Simulation summary

When ZnNiSb2 in P-3m1, no. 164 is calculated with PBEsol, the C13 is 59.67 GPa, the C33 is 140.1 GPa, the C44 is 42.13 GPa, the ħω_p (directional average) is 5.125 eV, the basal-plane Drude plasma energy ħω_p is 5.390 eV and the ħω_p,c is 4.547 eV. When AuRhS2 in R-3m is calculated with PBEsol, the C13 is 104.3 GPa, the C33 is 335.1 GPa, the C44 is 20.28 GPa, the isotropic Poisson ratio (VRH) is 0.369, the speed of sound (longitudinal, polycrystalline) is 4.535 km s⁻¹ and the transverse sound velocity v_t of the polycrystalline aggregate is 2.064 km s⁻¹. We ran PBEsol on RhCo3Zn4 in P4/mmm and found that its C13 is 168.6 GPa, its C33 is 217.5 GPa, its C44 is 133.1 GPa, its highest spin moment of any atom is 1.006 Bohr magnetons, its isotropic Poisson ratio (VRH) is 0.334 and its speed of sound (longitudinal, polycrystalline) is 5.394 km s⁻¹. When NaGeP in R3m is calculated with PBEsol, the C13 is 15.81 GPa, the C33 is 66.11 GPa, the C44 is 15.89 GPa, the isotropic Poisson ratio (VRH) is 0.234, the speed of sound (longitudinal, polycrystalline) is 4.927 km s⁻¹ and the transverse sound velocity v_t of the polycrystalline aggregate is 2.903 km s⁻¹. We ran LDA on BaPbSe2 in P6_3/mmc, no. 194 and found that its C13 is 38.06 GPa, its C33 is 88.67 GPa, its C44 is 36.62 GPa, its isotropic Poisson ratio (VRH) is 0.289, its speed of sound (longitudinal, polycrystalline) is 3.513 km s⁻¹ and its transverse sound velocity v_t of the polycrystalline aggregate is 1.912 km s⁻¹. When B2NP in P3m1, no. 156 is calculated with GFN1-xTB (tight binding), the C13 is 80.05 GPa, the C33 is 621.3 GPa, the C44 is 149.1 GPa, the isotropic Poisson ratio (VRH) is 0.184, the calculated Vickers hardness (empirical relation) is 26.32 GPa and the speed of sound (longitudinal, polycrystalline) is 12.08 km s⁻¹. We ran PBEsol on CdLuAsS in R3m and found that its C13 is 43.11 GPa, its C33 is 87.10 GPa, its C44 is 7.54 GPa, its isotropic Poisson ratio (VRH) is 0.404, its speed of sound (longitudinal, polycrystalline) is 3.357 km s⁻¹ and its transverse sound velocity v_t of the polycrystalline aggregate is 1.345 km s⁻¹. When InAl3Se4 in P6_3mc, no. 186 is calculated with rVV10, the C13 is 11.86 GPa, the C33 is 38.34 GPa, the C44 is 8.33 GPa and the isotropic Poisson ratio (VRH) is 0.271. When Ru3Zn in I4/mmm is calculated with HSE06, the C13 is 201.3 GPa, the C33 is 399.2 GPa, the C44 is 133.2 GPa, the isotropic Poisson ratio (VRH) is 0.333, the speed of sound (longitudinal, polycrystalline) is 5.984 km s⁻¹ and the transverse sound velocity v_t of the polycrystalline aggregate is 2.994 km s⁻¹. When YRhH6 in R-3m, no. 166 is calculated with r2SCAN, the C13 is 45.49 GPa, the C33 is 135.6 GPa, the C44 is 37.70 GPa, the isotropic Poisson ratio (VRH) is 0.254, the speed of sound (longitudinal, polycrystalline) is 5.410 km s⁻¹ and the transverse sound velocity v_t of the polycrystalline aggregate is 3.108 km s⁻¹. We ran PBEsol on Fe2CoPd2Ni in P4mm, no. 99 and found that its C13 is 166.7 GPa, its C33 is 287.8 GPa, its C44 is 125.0 GPa, its highest spin moment of any atom is 2.902 Bohr magnetons, its isotropic Poisson ratio (VRH) is 0.304 and its speed of sound (longitudinal, polycrystalline) is 5.775 km s⁻¹. We ran PBEsol on WRu2Ga in P4/mmm, no. 123 and found that its C13 is 242.7 GPa, its C33 is 344.3 GPa, its C44 is 157.1 GPa, its ħω_p (directional average) is 5.758 eV, its basal-plane Drude plasma energy ħω_p is 6.818 eV and its ħω_p,c is 2.549 eV. We ran N12 on MgTi2W in P4/mmm, no. 123 and found that its C13 is 73.07 GPa, its C33 is 97.01 GPa, its C44 is 43.50 GPa, its isotropic Poisson ratio (VRH) is 0.311, its speed of sound (longitudinal, polycrystalline) is 4.672 km s⁻¹ and its transverse sound velocity v_t of the polycrystalline aggregate is 2.447 km s⁻¹. We ran r2SCAN on Sc3YAl2N6 in P-3m1, no. 164 and found that its C13 is 93.32 GPa, its C33 is 478.8 GPa, its C44 is 139.8 GPa, its isotropic Poisson ratio (VRH) is 0.234, its speed of sound (longitudinal, polycrystalline) is 9.351 km s⁻¹ and its transverse sound velocity v_t of the polycrystalline aggregate is 5.513 km s⁻¹. We ran LDA on BaMg2SbBi in P3m1, no. 156 and found that its C13 is 24.26 GPa, its C33 is 69.26 GPa, its C44 is 29.43 GPa, its isotropic Poisson ratio (VRH) is 0.238, its speed of sound (longitudinal, polycrystalline) is 3.708 km s⁻¹ and its transverse sound velocity v_t of the polycrystalline aggregate is 2.175 km s⁻¹. We ran PBEsol on Ti2GaO in R3m, no. 160 and found that its C13 is 132.3 GPa, its C33 is 280.4 GPa, its C44 is 86.04 GPa, its isotropic Poisson ratio (VRH) is 0.301, its speed of sound (longitudinal, polycrystalline) is 6.704 km s⁻¹ and its transverse sound velocity v_t of the polycrystalline aggregate is 3.577 km s⁻¹. When Sr2AsCl in R-3m, no. 166 is calculated with PBEsol, the C13 is 19.44 GPa, the C33 is 39.31 GPa, the C44 is 19.02 GPa, the isotropic Poisson ratio (VRH) is 0.247, the speed of sound (longitudinal, polycrystalline) is 3.787 km s⁻¹ and the transverse sound velocity v_t of the polycrystalline aggregate is 2.194 km s⁻¹. When EuMn2Bi2 in P-3m1, no. 164 is calculated with r2SCAN (remark: not the ground state), the C13 is 23.80 GPa, the C33 is 64.53 GPa, the C44 is 22.42 GPa, the highest spin moment of any atom is 7.041 Bohr magnetons, the isotropic Poisson ratio (VRH) is 0.265 and the speed of sound (longitudinal, polycrystalline) is 2.991 km s⁻¹. When Li2BaHfO4 in I-42m, no. 121 is calculated with PBEsol, the C13 is 41.47 GPa, the C33 is 108.8 GPa, the C44 is 18.89 GPa, the isotropic Poisson ratio (VRH) is 0.327, the speed of sound (longitudinal, polycrystalline) is 4.366 km s⁻¹ and the transverse sound velocity v_t of the polycrystalline aggregate is 2.213 km s⁻¹. We ran PBEsol on CdHgZn2Te4 in P-4m2, no. 115 and found that its C13 is 38.27 GPa, its C33 is 61.36 GPa, its C44 is 24.90 GPa, its isotropic Poisson ratio (VRH) is 0.325, its speed of sound (longitudinal, polycrystalline) is 3.307 km s⁻¹ and its transverse sound velocity v_t of the polycrystalline aggregate is 1.685 km s⁻¹. We ran PBEsol on InAl5N4As2 in R3, no. 146 and found that its C13 is 52.06 GPa, its C33 is 167.8 GPa, its C44 is 25.74 GPa, its isotropic Poisson ratio (VRH) is 0.318, its speed of sound (longitudinal, polycrystalline) is 6.326 km s⁻¹ and its transverse sound velocity v_t of the polycrystalline aggregate is 3.266 km s⁻¹. We ran PBEsol on TiZn2Si in P4/mmm, no. 123 and found that its C13 is 77.92 GPa, its C33 is 216.0 GPa, its C44 is 87.40 GPa, its isotropic Poisson ratio (VRH) is 0.241, its speed of sound (longitudinal, polycrystalline) is 6.205 km s⁻¹ and its transverse sound velocity v_t of the polycrystalline aggregate is 3.624 km s⁻¹. We ran vdW-DF3-opt2 on La2SSeH2 in P-3m1, no. 164 and found that its C13 is 45.77 GPa, its C33 is 126.7 GPa, its C44 is 56.45 GPa, its isotropic Poisson ratio (VRH) is 0.221, its speed of sound (longitudinal, polycrystalline) is 5.115 km s⁻¹ and its transverse sound velocity v_t of the polycrystalline aggregate is 3.062 km s⁻¹. When Cs2MgCdAs2 in P-4m2 is calculated with PBEsol, the C13 is 12.00 GPa, the C33 is 24.29 GPa, the C44 is 11.61 GPa, the isotropic Poisson ratio (VRH) is 0.206, the speed of sound (longitudinal, polycrystalline) is 2.873 km s⁻¹ and the transverse sound velocity v_t of the polycrystalline aggregate is 1.748 km s⁻¹. We ran PBEsol on VTaMoRu in P4mm and found that its C13 is 159.2 GPa, its C33 is 460.6 GPa, its C44 is 87.78 GPa, its ħω_p (directional average) is 4.393 eV, its basal-plane Drude plasma energy ħω_p is 4.420 eV and its ħω_p,c is 4.337 eV. When Ti2GaC in R3m, no. 160 is calculated with PBEsol, the C13 is 66.76 GPa, the C33 is 285.1 GPa, the C44 is 100.5 GPa, the ħω_p (directional average) is 3.727 eV, the basal-plane Drude plasma energy ħω_p is 4.438 eV and the ħω_p,c is 1.512 eV. We ran PBEsol on SrCa2Bi2 in P-3m1, no. 164 and found that its C13 is 22.98 GPa, its C33 is 30.87 GPa, its C44 is 23.29 GPa, its isotropic Poisson ratio (VRH) is 0.278, its speed of sound (longitudinal, polycrystalline) is 3.082 km s⁻¹ and its transverse sound velocity v_t of the polycrystalline aggregate is 1.708 km s⁻¹. We ran HSE06 on YIr in P6_3/mmc, no. 194 (remark: doubtful: it relaxed to a cell whose proportions differ from the given one's by over 8%) and found that its C13 is 109.5 GPa, its C33 is 180.6 GPa, its C44 is 45.43 GPa, its isotropic Poisson ratio (VRH) is 0.354, its speed of sound (longitudinal, polycrystalline) is 3.967 km s⁻¹ and its transverse sound velocity v_t of the polycrystalline aggregate is 1.885 km s⁻¹. When Ba2GaO3Br in P4/nmm is calculated with PBEsol, the C13 is 24.35 GPa, the C33 is 30.86 GPa, the C44 is 26.32 GPa, the isotropic Poisson ratio (VRH) is 0.219, the speed of sound (longitudinal, polycrystalline) is 3.647 km s⁻¹ and the transverse sound velocity v_t of the polycrystalline aggregate is 2.188 km s⁻¹. We ran LDA on AgAlSiS4 in I-4 and found that its C13 is 44.30 GPa, its C33 is 73.55 GPa, its C44 is 32.48 GPa, its isotropic Poisson ratio (VRH) is 0.297, its speed of sound (longitudinal, polycrystalline) is 4.790 km s⁻¹ and its transverse sound velocity v_t of the polycrystalline aggregate is 2.573 km s⁻¹. When MgCd2HgS4 in I-42m, no. 121 is calculated with PBEsol, the C13 is 53.77 GPa, the C33 is 73.65 GPa, the C44 is 25.62 GPa, the isotropic Poisson ratio (VRH) is 0.369, the speed of sound (longitudinal, polycrystalline) is 4.093 km s⁻¹ and the transverse sound velocity v_t of the polycrystalline aggregate is 1.864 km s⁻¹. When Na3CdH5 in I4/mcm, no. 140 is calculated with PBEsol, the C13 is 17.15 GPa, the C33 is 43.23 GPa, the C44 is 19.11 GPa, the isotropic Poisson ratio (VRH) is 0.239, the speed of sound (longitudinal, polycrystalline) is 4.074 km s⁻¹ and the transverse sound velocity v_t of the polycrystalline aggregate is 2.384 km s⁻¹.